Simulation summary

compound	case	theory	remark	binding energy to a neighboring Nb vacancy (positive = attractive) [eV]	barrier to jump into a neighbouring Nb vacancy [eV]	excess activation energy of vacancy-mediated hopping over Nb's own (hop barrier difference less vacancy binding) [eV]
Ta at an Nb site in a-NbN	mean over sites	RPBE on r2SCAN geometries	not checked against measurements; a learned potential made the glass; sites were chosen for an easy hop of the host's atom	0.06	1.49	-0.01